Relaxed structures from a DFT study of Ge on Ga's site at the Ga core of the 30° Shockley partial in GaAs (F-43m)

They can include metastable forms and reference structures, such as a clean host or a free molecule. Learned potentials proposed many of the starting structures, and made any amorphous part.

The defect in the dipole's cell (As288Ga287Ge, charge +1), relaxed in r2SCAN:
576
Lattice="21.4436 -19.6645 0.9696 20.3312 19.6645 -0.8532 0 0 16.0337" pbc="T T T"
As 12.494 9.406 -0.361
Ga 28.722 10.22 -0.286
As 17.195 6.133 -0.184
As 24.147 6.124 -0.154
Ga 19.514 6.943 -0.152
Ga 26.447 6.944 -0.216
As 19.487 9.396 -0.164
As 26.424 9.392 -0.21
Ga 14.828 10.215 -0.234
Ga 21.802 10.21 -0.159
As 14.855 12.677 -0.206
Ga 24.113 13.479 -0.151
As 21.917 2.851 -0.071
Ga 17.261 3.683 -0.119
Ga 24.219 3.673 -0.1
As 21.804 12.663 -0.123
Ga 17.186 13.487 -0.133
As 24.137 15.932 -0.075
Ga 22.027 0.399 0.045
As 17.251 15.944 -0.047
Ga 19.582 16.778 -0.02
As 12.971 -0.457 0.142
Ga 15.216 0.414 0.053
Ga 26.86 -2.864 0.236
Ga 12.989 -2.918 0.288
As 29.294 -6.939 0.401
As 31.641 -3.59 0.393
Ga 10.731 -6.305 0.469
Ga 31.623 -6.075 0.494
As 10.758 -3.897 0.477
As 8.394 -7.012 0.598
Ga 6.1 -2.901 0.72
Ga 33.994 -2.812 0.861
As 6.14 -0.428 0.86
Ga 3.902 0.442 0.967
As 41.224 -0.423 1.099
Ga 38.936 0.413 1.16
As 4.22 2.884 1.204
As 34.165 -0.36 1.282
Ga 6.582 3.686 1.267
As 6.637 6.143 1.369
Ga 34.513 3.763 1.515
As 34.533 6.197 1.527
Ga 8.982 6.928 1.557
Ga 29.892 6.993 1.648
Ga 11.328 10.251 1.617
As 11.428 2.808 1.683
As 32.19 2.979 1.672
As 13.689 6.13 1.721
As 29.895 9.43 1.701
As 9.583 -0.623 1.764
Ga 13.743 3.674 1.797
Ga 27.672 3.698 1.819
As 27.61 6.145 1.787
Ga 16.016 6.946 1.805
As 16 9.403 1.784
As 22.958 9.391 1.842
Ga 18.324 10.214 1.837
Ga 25.265 10.206 1.802
As 25.262 12.655 1.835
As 30.041 -0.422 1.944
As 18.434 2.857 1.91
As 25.387 2.855 1.913
Ga 20.745 3.672 1.919
As 20.677 6.124 1.861
Ga 22.986 6.94 1.85
As 18.339 12.67 1.874
Ga 20.658 13.488 1.893
As 23.222 -0.419 2.048
Ga 25.521 0.401 2.005
As 20.709 15.944 1.977
Ga 23.025 16.775 1.958
As 16.279 -0.416 2.114
Ga 11.767 0.395 2.075
Ga 18.576 0.409 2.069
As 18.733 -16.788 2.207
Ga 21.046 -15.955 2.175
As 21.046 -3.684 2.19
Ga 16.411 -2.868 2.216
Ga 23.358 -2.871 2.192
As 21.109 -13.501 2.25
Ga 16.513 -12.662 2.309
Ga 23.43 -12.683 2.261
As 16.505 -10.216 2.333
As 23.451 -10.227 2.289
Ga 18.817 -9.402 2.29
Ga 25.776 -9.416 2.333
As 18.792 -6.951 2.273
As 25.768 -6.958 2.306
Ga 21.105 -6.137 2.257
As 14.118 -3.705 2.307
As 28.051 -3.682 2.285
Ga 30.373 -2.84 2.322
Ga 14.158 -6.157 2.351
Ga 28.093 -6.141 2.379
Ga 9.557 -3.011 2.408
Ga 32.166 0.624 2.38
As 30.449 -10.26 2.484
Ga 11.879 -9.438 2.463
As 11.863 -6.998 2.495
As 32.793 -6.936 2.535
Ga 7.233 -6.201 2.615
As 7.251 -3.758 2.67
Ga 7.494 0.413 2.747
Ga 35.134 -6.15 2.756
As 35.19 -3.689 2.842
Ga 37.548 -2.891 2.937
As 2.832 -0.425 2.976
Ga 0.549 0.421 3.036
As 37.793 -0.436 3.147
Ga 35.513 0.361 3.246
As 7.796 2.826 3.26
As 35.629 2.854 3.458
Ga 10.17 3.586 3.608
As 10.164 6.071 3.594
Ga 33.411 6.989 3.559
As 12.494 9.405 3.649
Ge 31.08 3.843 3.687
As 31.051 6.267 3.68
Ga 12.492 6.93 3.699
Ga 28.731 10.226 3.718
As 14.928 2.854 3.845
As 28.835 2.861 3.832
As 17.189 6.126 3.825
Ga 26.451 6.958 3.799
As 19.488 9.395 3.843
As 26.427 9.404 3.797
Ga 14.825 10.221 3.776
As 14.846 12.684 3.805
As 21.918 2.853 3.932
Ga 17.253 3.672 3.894
Ga 24.216 3.675 3.907
As 24.153 6.127 3.853
Ga 19.509 6.94 3.857
Ga 21.803 10.213 3.85
As 21.815 12.668 3.884
Ga 17.178 13.488 3.881
Ga 24.128 13.489 3.857
As 24.18 15.947 3.93
Ga 28.934 0.345 3.982
Ga 22.062 0.403 4.042
As 17.233 15.945 3.974
Ga 19.562 16.775 3.995
As 19.768 -0.418 4.063
As 26.633 -0.412 4.057
Ga 15.058 0.41 4.087
As 22.184 -16.782 4.173
Ga 17.593 -15.958 4.229
Ga 24.514 -15.952 4.185
As 17.579 -3.691 4.217
As 24.536 -3.687 4.22
Ga 19.88 -2.869 4.185
As 12.733 -0.436 4.198
As 17.645 -13.501 4.298
As 24.585 -13.498 4.269
Ga 19.958 -12.679 4.263
Ga 26.918 -12.686 4.332
As 19.969 -10.223 4.292
Ga 22.287 -9.408 4.29
As 15.327 -6.966 4.34
As 22.269 -6.953 4.271
Ga 17.633 -6.142 4.279
Ga 24.591 -6.143 4.295
Ga 12.941 -2.885 4.299
Ga 26.855 -2.866 4.255
As 13.045 -10.244 4.437
As 26.951 -10.224 4.351
Ga 15.353 -9.414 4.35
As 29.299 -6.936 4.409
As 31.66 -3.588 4.401
Ga 29.286 -9.41 4.46
Ga 10.671 -6.141 4.487
Ga 31.63 -6.074 4.501
As 10.638 -3.664 4.5
As 8.384 -6.994 4.604
Ga 6.169 -2.903 4.722
As 6.415 -0.439 4.817
Ga 34.038 -2.849 4.854
Ga 4.09 0.416 4.939
Ga 32.251 0.627 4.858
As 41.152 -0.424 5.13
Ga 38.867 0.416 5.204
As 4.248 2.873 5.202
As 34.381 -0.427 5.277
Ga 6.597 3.676 5.261
As 6.647 6.137 5.366
Ga 34.537 3.769 5.469
As 32.234 2.973 5.636
As 34.543 6.202 5.551
Ga 8.987 6.928 5.558
Ga 11.328 10.253 5.625
As 11.385 2.785 5.714
As 13.677 6.113 5.734
Ga 29.884 7.004 5.737
As 29.893 9.438 5.708
Ga 13.723 3.65 5.815
As 27.604 6.147 5.799
Ga 16.008 6.937 5.813
As 15.996 9.396 5.79
As 22.957 9.389 5.85
Ga 18.322 10.209 5.844
Ga 25.263 10.201 5.815
As 25.255 12.649 5.849
As 18.439 2.857 5.915
As 25.38 2.854 5.912
Ga 20.749 3.672 5.926
Ga 27.666 3.701 5.85
As 20.679 6.124 5.867
Ga 22.988 6.939 5.858
As 18.341 12.665 5.878
Ga 20.661 13.487 5.896
As 30.249 -0.358 5.96
Ga 18.594 0.408 6.04
As 20.716 15.943 5.975
Ga 23.032 16.781 5.951
As 16.304 -0.421 6.06
As 23.195 -0.422 6.074
Ga 25.483 0.4 6.05
As 18.717 -16.786 6.222
Ga 21.035 -15.953 6.188
As 21.042 -3.686 6.205
Ga 16.413 -2.873 6.209
Ga 23.353 -2.873 6.205
As 21.104 -13.498 6.261
Ga 16.519 -12.658 6.318
Ga 23.425 -12.675 6.271
As 16.507 -10.213 6.348
As 23.452 -10.22 6.298
Ga 18.818 -9.401 6.302
Ga 25.779 -9.407 6.343
As 18.79 -6.95 6.288
As 25.777 -6.948 6.315
Ga 14.163 -6.161 6.346
Ga 21.103 -6.138 6.269
As 14.12 -3.71 6.284
As 28.077 -3.66 6.291
Ga 30.406 -2.8 6.326
Ga 11.626 0.384 6.272
Ga 11.879 -9.442 6.444
As 11.866 -7.003 6.436
Ga 28.106 -6.125 6.385
As 30.451 -10.26 6.49
As 32.79 -6.935 6.547
Ga 7.226 -6.214 6.634
Ga 9.523 -3.009 6.625
As 7.226 -3.775 6.715
Ga 35.129 -6.149 6.776
As 35.174 -3.687 6.878
As 2.87 -0.417 6.915
Ga 7.35 0.434 6.947
Ga 37.526 -2.879 6.958
Ga 0.581 0.422 6.993
As 37.704 -0.418 7.203
As 9.516 -0.616 7.255
Ga 35.412 0.442 7.341
As 7.758 2.852 7.288
As 35.587 2.902 7.479
Ga 10.148 3.603 7.631
As 10.155 6.082 7.606
Ga 33.379 7.005 7.575
Ga 31.059 3.752 7.693
As 31.074 6.194 7.687
Ga 12.488 6.933 7.708
As 12.494 9.406 7.656
Ga 28.721 10.221 7.73
As 28.806 2.88 7.846
As 17.194 6.134 7.832
Ga 26.446 6.943 7.82
As 26.423 9.391 7.807
Ga 14.828 10.215 7.783
As 14.854 12.677 7.81
Ga 28.995 0.433 7.922
As 14.949 2.852 7.851
As 21.916 2.851 7.942
Ga 17.261 3.683 7.898
Ga 24.219 3.673 7.917
As 24.146 6.123 7.864
Ga 19.513 6.943 7.865
As 19.487 9.396 7.853
Ga 21.801 10.209 7.859
As 21.803 12.663 7.895
Ga 17.186 13.488 7.884
Ga 24.112 13.479 7.867
As 24.136 15.932 7.942
As 26.698 -0.413 8.035
As 17.25 15.944 7.971
Ga 19.581 16.778 7.997
As 19.725 -0.415 8.081
Ga 15.216 0.414 8.069
Ga 22.026 0.399 8.061
As 22.191 -16.783 8.173
Ga 17.575 -15.955 8.243
Ga 24.521 -15.955 8.182
As 17.563 -3.684 8.228
As 24.542 -3.686 8.227
Ga 19.868 -2.866 8.194
As 12.971 -0.457 8.158
As 17.64 -13.499 8.311
As 24.588 -13.5 8.268
Ga 19.954 -12.679 8.275
Ga 26.923 -12.696 8.334
As 19.971 -10.224 8.301
Ga 22.288 -9.408 8.299
As 22.273 -6.953 8.279
Ga 17.623 -6.136 8.29
Ga 24.594 -6.141 8.303
Ga 12.989 -2.918 8.304
Ga 26.861 -2.864 8.256
As 13.031 -10.214 8.448
As 26.952 -10.232 8.357
Ga 15.343 -9.406 8.362
As 15.315 -6.956 8.352
As 29.295 -6.939 8.419
As 31.645 -3.59 8.416
Ga 29.284 -9.414 8.467
Ga 10.731 -6.305 8.487
Ga 31.623 -6.074 8.513
As 10.758 -3.897 8.493
As 8.394 -7.011 8.61
Ga 6.1 -2.902 8.737
Ga 34 -2.811 8.879
As 6.139 -0.428 8.877
Ga 3.901 0.442 8.984
As 41.221 -0.422 9.116
Ga 38.932 0.413 9.178
As 4.218 2.884 9.221
As 34.161 -0.367 9.299
Ga 6.581 3.686 9.284
As 6.636 6.143 9.386
Ga 34.488 3.754 9.525
As 34.53 6.194 9.555
Ga 8.982 6.928 9.574
Ga 11.328 10.251 9.634
As 11.428 2.808 9.7
As 32.191 2.993 9.686
As 13.689 6.13 9.738
Ga 29.9 7.003 9.699
As 29.892 9.439 9.712
As 9.583 -0.623 9.781
Ga 13.744 3.674 9.814
As 27.618 6.137 9.808
Ga 16.016 6.947 9.822
As 15.999 9.403 9.801
Ga 25.266 10.205 9.822
As 18.434 2.857 9.925
As 25.378 2.854 9.926
Ga 20.746 3.672 9.934
Ga 27.669 3.683 9.873
As 20.677 6.124 9.877
Ga 22.987 6.939 9.87
As 22.959 9.39 9.859
Ga 18.324 10.214 9.855
As 18.338 12.67 9.891
As 25.262 12.655 9.851
Ga 20.658 13.489 9.91
As 30.043 -0.413 9.975
Ga 25.516 0.401 10.027
As 20.708 15.944 9.994
Ga 23.024 16.775 9.975
As 16.279 -0.415 10.13
As 23.218 -0.421 10.064
Ga 11.767 0.395 10.092
Ga 18.577 0.409 10.085
As 18.722 -16.788 10.223
Ga 21.038 -15.956 10.191
As 21.044 -3.685 10.207
Ga 16.411 -2.866 10.233
Ga 23.356 -2.873 10.209
As 21.106 -13.502 10.268
Ga 16.503 -12.663 10.33
Ga 23.428 -12.684 10.278
As 23.45 -10.228 10.306
Ga 18.815 -9.402 10.307
Ga 25.775 -9.416 10.35
As 18.791 -6.951 10.29
As 25.767 -6.959 10.323
Ga 21.103 -6.138 10.274
As 14.118 -3.703 10.323
As 28.051 -3.683 10.303
Ga 30.371 -2.829 10.34
As 16.505 -10.215 10.352
Ga 14.158 -6.155 10.369
Ga 28.093 -6.14 10.395
Ga 9.557 -3.011 10.424
Ga 32.169 0.652 10.393
As 30.449 -10.26 10.501
Ga 11.877 -9.436 10.486
As 11.863 -6.995 10.512
As 32.793 -6.937 10.553
Ga 7.234 -6.202 10.63
As 7.252 -3.759 10.685
Ga 35.134 -6.152 10.774
Ga 7.494 0.413 10.763
As 35.19 -3.693 10.861
Ga 37.546 -2.89 10.954
As 2.83 -0.424 10.993
Ga 0.546 0.421 11.053
As 37.788 -0.436 11.165
Ga 35.507 0.365 11.263
As 7.796 2.826 11.276
As 35.613 2.856 11.477
Ga 10.17 3.585 11.625
As 10.164 6.07 11.611
Ga 33.379 6.997 11.577
Ga 31.076 3.846 11.707
As 31.052 6.261 11.697
Ga 12.492 6.93 11.716
As 12.494 9.405 11.666
Ga 28.733 10.228 11.736
As 17.189 6.126 11.842
Ga 26.457 6.953 11.816
As 26.43 9.402 11.814
Ga 14.825 10.22 11.793
As 14.846 12.684 11.823
As 14.929 2.854 11.862
As 21.915 2.853 11.949
As 28.838 2.858 11.856
Ga 17.255 3.672 11.911
Ga 24.214 3.673 11.924
As 24.155 6.126 11.87
Ga 19.509 6.94 11.874
As 19.488 9.395 11.86
Ga 21.804 10.212 11.867
As 21.816 12.668 11.901
Ga 17.178 13.489 11.898
Ga 24.129 13.489 11.874
As 24.181 15.947 11.947
Ga 28.907 0.375 11.995
As 17.233 15.945 11.991
Ga 19.561 16.775 12.012
As 19.767 -0.418 12.08
As 26.624 -0.426 12.073
Ga 15.059 0.411 12.104
Ga 22.06 0.402 12.059
As 22.178 -16.782 12.189
Ga 17.576 -15.961 12.248
Ga 24.51 -15.953 12.201
As 17.579 -3.689 12.234
As 24.53 -3.694 12.237
Ga 19.88 -2.869 12.202
As 12.734 -0.435 12.215
As 17.641 -13.503 12.315
As 24.583 -13.498 12.285
Ga 19.952 -12.681 12.28
Ga 26.916 -12.687 12.349
As 19.967 -10.225 12.308
Ga 22.284 -9.41 12.306
As 22.266 -6.956 12.288
Ga 17.634 -6.139 12.296
Ga 24.587 -6.148 12.312
Ga 12.942 -2.883 12.316
Ga 26.846 -2.871 12.27
As 26.95 -10.225 12.368
Ga 15.353 -9.407 12.367
As 15.33 -6.961 12.357
As 29.298 -6.936 12.426
As 31.659 -3.587 12.417
As 13.052 -10.236 12.454
Ga 29.285 -9.41 12.477
Ga 10.671 -6.139 12.504
Ga 31.628 -6.071 12.518
As 10.638 -3.662 12.517
As 8.384 -6.991 12.621
Ga 6.17 -2.904 12.739
As 6.415 -0.44 12.834
Ga 34.038 -2.849 12.871
Ga 32.252 0.648 12.879
Ga 4.089 0.416 12.955
As 41.151 -0.424 13.147
Ga 38.864 0.416 13.22
As 4.247 2.872 13.218
As 34.375 -0.432 13.291
Ga 6.596 3.675 13.277
As 6.647 6.137 13.382
Ga 34.509 3.759 13.5
As 34.538 6.198 13.557
Ga 8.987 6.928 13.575
Ga 11.328 10.253 13.642
As 11.386 2.785 13.731
As 32.228 2.975 13.661
Ga 29.895 7.011 13.717
As 29.89 9.444 13.73
Ga 13.724 3.65 13.832
Ga 27.661 3.687 13.834
As 13.677 6.113 13.751
As 27.613 6.141 13.812
Ga 16.008 6.936 13.83
As 15.996 9.395 13.807
Ga 25.265 10.201 13.829
As 18.44 2.857 13.933
As 25.372 2.854 13.933
Ga 20.75 3.672 13.944
As 20.68 6.124 13.884
Ga 22.989 6.937 13.872
As 22.958 9.388 13.867
Ga 18.323 10.209 13.861
As 25.256 12.649 13.866
As 18.342 12.665 13.895
Ga 20.661 13.487 13.913
As 30.24 -0.356 13.961
As 20.717 15.943 13.991
Ga 23.033 16.781 13.968
As 16.304 -0.42 14.077
As 23.192 -0.424 14.091
Ga 18.595 0.409 14.058
Ga 25.479 0.4 14.061
As 18.71 -16.785 14.239
Ga 21.03 -15.954 14.205
As 21.041 -3.687 14.222
Ga 16.413 -2.872 14.227
Ga 23.351 -2.875 14.221
As 21.102 -13.499 14.277
Ga 16.509 -12.66 14.333
Ga 23.423 -12.677 14.288
As 23.451 -10.221 14.314
Ga 18.816 -9.401 14.318
As 18.789 -6.95 14.304
As 25.776 -6.95 14.331
Ga 21.101 -6.139 14.286
As 14.121 -3.708 14.301
As 28.074 -3.663 14.305
Ga 30.398 -2.791 14.335
Ga 11.627 0.384 14.289
As 16.507 -10.213 14.363
Ga 25.778 -9.409 14.36
Ga 14.164 -6.159 14.362
Ga 28.104 -6.126 14.401
As 30.451 -10.261 14.507
Ga 11.877 -9.439 14.456
As 11.867 -7 14.453
As 32.79 -6.935 14.562
Ga 9.524 -3.009 14.642
Ga 7.228 -6.215 14.652
As 7.226 -3.776 14.733
Ga 35.129 -6.148 14.794
As 35.173 -3.687 14.897
As 2.87 -0.417 14.931
Ga 37.525 -2.879 14.975
Ga 0.581 0.421 15.008
Ga 7.35 0.433 14.964
As 37.704 -0.417 15.221
As 9.517 -0.616 15.272
Ga 35.411 0.444 15.345
As 7.758 2.852 15.304
As 35.592 2.903 15.498
Ga 10.148 3.603 15.647
As 10.155 6.082 15.622
Ga 33.378 7.005 15.575
Ga 31.06 3.751 15.678
As 31.073 6.192 15.686
Ga 12.488 6.933 15.725
As 28.806 2.88 15.845
Ga 28.994 0.433 15.921
As 14.949 2.852 15.869
As 26.698 -0.414 16.047
As 19.726 -0.415 16.099
As 22.192 -16.783 16.188
Ga 24.522 -15.955 16.199
As 17.563 -3.684 16.245
As 24.541 -3.686 16.243
Ga 19.868 -2.866 16.212
Ga 17.579 -15.954 16.266
As 17.641 -13.498 16.324
As 24.588 -13.5 16.285
Ga 19.955 -12.679 16.291
As 19.971 -10.224 16.317
Ga 22.288 -9.408 16.316
As 22.273 -6.953 16.296
Ga 17.623 -6.137 16.306
Ga 24.594 -6.141 16.319
Ga 26.923 -12.696 16.35
As 26.952 -10.232 16.374
Ga 15.343 -9.406 16.375
As 15.315 -6.956 16.368
As 13.031 -10.215 16.461
Ga 29.284 -9.414 16.484
